{"formula": "non-crystalline In₂O₃", "case": "O atom (neighbours In at 2.07 Å (which has 6 O), In at 2.24 Å (6 O), In at 2.25 Å (6 O), In at 2.28 Å (6 O)), quenched, defect-free, sample ID 4, 1 eV broadening applied, energy calibrant: measured ZnO peak", "xc": "r2SCAN with a full core hole", "remark": "such values missed their lab check; a learned potential made the glass", "O K-edge onset energy (σ = 0.25 Mb) [eV]": 531.28, "centroid energy of the O K-edge absorption spectrum between 528 and 548 eV [eV]": 538.23, "O K-edge NEXAFS peak position (1st of 3) [eV]": 533.5, "energy of the 2nd of 3 peaks in the O K-edge XANES [eV]": 537.7, "O K-edge absorption peak energy (3rd of 3 peaks) [eV]": 545.0}
{"formula": "amorphous InGaZnO₄ generated with a cooling rate of 270 K/ps", "case": "O atom (neighbours Ga at 1.81 Å (which has 4 O), In at 2.07 Å (6 O), In at 2.26 Å (6 O)), quenched, defect-free, sample ID 1, 1 eV broadening applied, energy calibrant: measured ZnO peak", "xc": "LAK with a full core hole on r2SCAN geometries", "remark": "such values missed their lab check; a learned potential made the glass", "O K-edge onset energy (σ = 0.25 Mb) [eV]": 531.48, "centroid energy of the O K-edge absorption spectrum between 528 and 548 eV [eV]": 538.40, "O K-edge NEXAFS peak position (1st of 2) [eV]": 533.1, "energy of the 2nd of 2 peaks in the O K-edge XANES [eV]": 536.9}